Q: What does r²SCAN give for monoclinic BaSrY2F10 in C2/m, #12 (remark: doubtful)?
A: The directionally averaged hole effective mass (harmonic mean) is 2.643 m0.

Task: estimate the r2SCAN-L result for a Si-for-Al substitution (Si_Al) (site 1 of 2) in hexagonal YNi2Al3 in P6/mmm, #191 (1-in-18 replacement).
Answer: density of states N(E) averaged over approximately E_F ± 0.4 eV 0.458 states/eV per atom

Q: What does HSE06 give for Heusler VRu2Ga?
A: The density of states N(E) averaged over approximately E_F ± 0.4 eV is 0.061 states/eV per atom.

Q: What does HSE06 give for the (11-20) surface of MgTi5 in P-6m2 (5.8 Å film)?
A: The vacuum work function is 3.4 eV.

Q: What does HSE06 give for a N-for-O substitution (N_O) (next to 1 B and 1 P) in stillwellite-type BaBPO5 (1-in-15 replacement)?
A: The theoretical maximum bandgap in the neighbourhood of the Fermi energy is 4.692 eV, the theoretical HOMO-LUMO gap is 2.847 eV, the total spin magnetic moment of the cell is 1 μ_B and the highest spin moment of any atom is 0.548 μ_B.

Q: What does PET-OMAD-S (machine-learned potential) give for tetragonal Hf2ZnIn in P4/mmm, #123 (remark: without LO-TO splitting)?
A: The ω_max(Γ) is 197 cm⁻¹.

Task: estimate the r²SCAN result for the neutral Ba vacancy (V_Ba) in cubic Ba2HfMoO6 in Fm-3m, #225 (calculated in a cell of 40 atoms).
Answer: density of states N(E) averaged over approximately E_F ± 0.4 eV 0.284 states/eV per atom, spin polarization near the Fermi level 95.49 %, total spin magnetic moment of the cell 6 μ_B and highest spin moment of any atom 0.929 μ_B

Q: What does HISS give for a Na-for-Ag substitution (Na_Ag) (site 2 of 2) in orthorhombic Ag3AsS4 in Pmn2_1, #31 (1-in-12 replacement)?
A: The theoretical maximum bandgap in the neighbourhood of the Fermi energy is 2.363 eV and the theoretical HOMO-LUMO gap is 2.363 eV.

Task: estimate the r²SCAN result for the neutral Sr vacancy (V_Sr) (site 3 of 3) in monoclinic Sr4Bi2O in P2_1/m, #11 (28-atom cell, chemical potentials of the pure elements).
Answer: formation enthalpy 3.3 eV

Q: What does SCAN+rVV10 give for a (11-20) thin film of TaNi2P2 (roughly 15 angstroms thick, using the ordered phase's crystallographic axes)?
A: The density of states N(E) averaged over approximately E_F ± 0.2 eV is 0.521 states/eV per atom.

Task: estimate the HSE06 result for a (110)-oriented cubic LaYNiCu surface in F-43m, #216 (9.8 Å thick film) (remark: doubtful: it includes the strain energy of another functional's geometry).
Answer: surface energy 0.8 J/m^2

Q: What does mBEEF give for orthorhombic Li4Mn2Br7Cl in Imm2, #44 (two solute atoms far from each other)?
A: The total spin magnetic moment of the cell is 20 μ_B and the highest spin moment of any atom is 4.564 μ_B.

Task: estimate the HSE12s result for hexagonal BaRh6Si4 in P-6m2, #187.
Answer: density of states N(E) averaged over approximately E_F ± 0.4 eV 0.265 states/eV per atom

Q: What does PBEsol give for a Cu-for-Co substitution (Cu_Co) (site 8 of 8) in trigonal Ir3Rh5Co8 in P3m1, #156 (doped with 12.5% copper)?
A: The density of states N(E) averaged over approximately E_F ± 0.4 eV is 1.132 states/eV per atom, the spin polarization near the Fermi level is -18.96 %, the total spin magnetic moment of the cell is 13.06 μ_B and the highest spin moment of any atom is 1.815 μ_B.

Task: estimate the r²SCAN result for an Ag-for-Au substitution (Ag_Au) (site 2 of 3) in orthorhombic YPd4Au3 in Pmma, #51 (1-in-12 replacement).
Answer: energy of substitution 0.4 eV

Task: estimate the r²SCAN result for orthorhombic Mg2Pd10AlGa3 in Amm2, #38.
Answer: V/N 15 A^3/atom